DFT results

With RPBE, we obtain for Al at the coincidence interface of Rh(111) with Al-terminated α-Al2O3(0001) (A = 0.75 nm² per solute, coincidence lattice of 3:1 surface meshes, azimuthal rotation 30°, Al2O3 strained by -2.2% and -2.2%) (remark: the same calculation in r2SCAN missed its lab check; an idealized interface, with no sites tried inside the Al2O3; the cell's two interfaces act on each other across the thin layer) a Rice-Wang embrittlement energy per solute atom, signed negative for embrittlers and positive for cohesion enhancers, solute ending up on the Rh fracture surface of 0.08 eV.
Calculations on an isolated pair of neutral Rb and Ru atoms (lowest electronic state found, relative to the separate atoms) with scalar-relativistic CCSD(T) (remark: not checked against measurements) yield a two-body interaction energy at 0.45 Å separation of 3369.2 eV, a two-body interaction energy at 0.5 Å separation of 2404.5 eV, a two-body interaction energy at 0.6 Å separation of 1328.6 eV, a two-body interaction energy at 0.7 Å separation of 797.0 eV, a two-body interaction energy at 0.8 Å separation of 495.1 eV and a two-body interaction energy at 0.9 Å separation of 307.9 eV.